Calculated properties

compound; symmetry; system; functional; remark; result
SnAsSe3; P63mc; sheet, 1 layer; r2SCAN+D3(BJ); -; WF 5.14 eV
Mg2Y2Cu; Ibam; -; DFT-PBEsol; -; volume per atom 23.3 Å³ per atom
Cs2RhF4Cl2(100) surface; I4/mmm; 6.9-Å-thick slab; DFT-PBEsol; -; magnetic moment 0.11 Bohr magnetons per atom
Ni3In; Pm-3m; Au substituting for Ni, 1 in 24; hybrid DFT (HSE06); doubtful: the cells may be in different spin or electronic states, so their differences needn't come from the stated change; ΔE_sub -0.10 eV
InGa2P2Sb(010) surface; Imm2; 8.2-Å-thick slab; optB88-vdW; -; ionisation energy 4.43 eV
AuOCl; R-3; neutral O vacancy, supercell size: 36 atoms, reference: pure elements; hybrid DFT (HSE06); -; ΔE_f 1.61 eV
Pb5S2Se2Te; Cm; Pb-site Sn (next to 3 S and 3 Se), substituted fraction x = 1/15; MACE-MPA-0 (machine-learned potential); -; ΔE_sub 0.31 eV
VCuGa2; P4/mmm; neutral vanadium antisite on the Ga site, supercell size: 32 atoms, reference: pure elements; hybrid DFT (HSE06); doubtful: it includes the strain energy of another functional's geometry; ΔE_f 0.57 eV
Ti5Se4(101) surface; I4/m; 6.5-Å-thick slab; r2SCAN+D3(BJ)-ATM; -; density of states N(E) averaged over approximately E_F ± 0.2 eV 0.986 states/eV per atom
orthorhombic BeSiN2; -; neutral Be antisite on the Si site, 32-atom host supercell; mBJ; -; "net spin magnetization integrated over the cell 1.948 μ_B; highest spin magnetic moment among all atomic sites 0.558 μ_B"
BaCoF6; R-3m; -; MS0; -; magnetic moment 0.53 Bohr magnetons per atom
Cs2MgCl4(100) surface; I4/mmm; 7.6-Å-thick slab; DFT (LDA); -; ionisation energy 5.66 eV